With r2SCAN, we obtain for Rb3PuF6 [C2] a theoretical least direct gap of 1.32 eV and a theoretical band gap with spin-orbit coupling of 1.02 eV.